Computed values

According to DFT (LDA), a (11$\bar{2}$0) slab of rhombohedral ScAlO$_{3}$ (space group R3c) (slab thickness = 5.1 Å) has an E$_{vac}$ − E$_{CBM}$ of 3.04 eV.